Computed values

am-InGaZnO4, In atom (neighbours O at 2.04, 2.11, 2.16, 2.24 and 2.26 Å; H at 2.13 Å; nearest metal Zn at 3.04 Å; 2.13 Å from the defect) at an O vacancy holding two H (charge +1; as two H on metals; the missing O was bonded to 3 In and 1 Zn; nearest metals Zn at 1.7 Å, In at 2.3 Å, In at 2.3 Å, In at 2.5 Å and Zn at 3.0 Å) by HSE06 on r²SCAN geometries (remark: a learned potential made the glass; the structure isn't a minimum in HSE06; this method's Ga and In couplings were 30 to 70% too small in two measured radicals; the isotropic part lacks core polarization; this form is never the stable one in HSE06) => isotropic hyperfine parameter a for In-115 7.1 MHz, ¹¹⁵In hyperfine coupling tensor principal component (smallest in magnitude) -5.5 MHz, ¹¹⁵In HFCC (intermediate-magnitude principal component) -9.5 MHz, ¹¹⁵In hyperfine interaction along the principal axis of strongest coupling 36.1 MHz